Computed values

Within ωB97M-V/SMD//B3LYP-D4, the first intermediate in the aqueous cleavage of the B-O bond of B(OH)2-OSi(OH)3 (a cluster model of borosilicate glass) by OH⁻ (6 further explicit waters, etchant at 1 mol/L, associative path; at this point: adduct) is found to have a B–O(leaving group) Wiberg bond index of 0.83, an IAO partial charge of the central B of 0.89 e and an IAO atomic charge on the departing O atom of -0.91 e.